According to r²SCAN+rVV10, the reaction O-HfCl3* + H2S → O-HfCl2(SH)* + HCl (co-reactant's ligand exchange; following O-H* + HfCl4 → O-HfCl3* + HCl; the grafted Hf is bonded to one O and one OH of the surface) on silanol-terminated SiO2(101) in the α-cristobalite structure, α_OH = 4.9 OH/nm² (single silanols only) (1.63 nm² surface cell) (remark: the saddle covers only part of the step; the saddle may be that of another motion) has a lower bound on the transition state's imaginary frequency of 42 cm-1. According to r²SCAN+rVV10, the etch step (*N)3Si(NH2) + HF(g) → (*N)3SiF + NH3(g) (HF replacing NH2) on (10-10) surface of β-Si3N4 terminated by NH2 (4.5 nm⁻²) and NH (4.5 nm⁻²) (1.32 nm² surface cell) (remark: the saddle covers only a later part of the step; so low a frequency is only rough) has a lower bound on the transition state's imaginary frequency of 114 cm-1. According to r²SCAN+rVV10, the reaction Si2H6(g) + H* → SiH3* + SiH4(g) (exchange with a surface group; the molecule's Si atom gives one of its own H atoms to the leaving group, and takes the surface's) at a surface Si atom on H-covered Si(110) (1.25 nm² cell) has a lower bound on the transition state's imaginary frequency of 77 cm-1.